formula	symmetry	system	functional	remark	result
L21 HfCo2Al	-	neutral cobalt vacancy defect, supercell of 32 atoms	r2SCAN+rVV10	doubtful	electronic density of states near the Fermi level (within about 0.4 eV) 0.369 states/eV per atom; DOS spin polarization near EF 48.29 %; total spin magnetic moment of the cell 5.555 Bohr magnetons; highest spin magnetic moment among all atomic sites 1.071 Bohr magnetons
Zr7C3N4	C2/m, #12	neutral zirconium vacancy defect (site 1 of 4), supercell of 42 atoms	LDA	-	electronic density of states near the Fermi level (within about 0.4 eV) 0.243 states/eV per atom
Al3C	R-3m, #166	gallium at the aluminum position (12-fold site), 1 of 21 replaced	HSE06	-	electronic density of states near the Fermi level (within about 0.4 eV) 0.210 states/eV per atom
InAl3N2P2	P3m1, #156	silicon at the aluminum position (site 2 of 3), 1 of 12 replaced	LDA	-	electronic density of states near the Fermi level (within about 0.4 eV) 0.172 states/eV per atom